Computed values

PBEsol gives (Nd, Al) co-substituted perovskite SrTiO3 (3 Nd on Sr sites and 3 Al on Ti sites per 8 formula units) (one special quasirandom structure, stress-free) (remark: not checked against measurements) an energy relative to 0.625 perovskite SrTiO3 + 0.375 perovskite NdAlO3 of 65.2 meV per formula unit.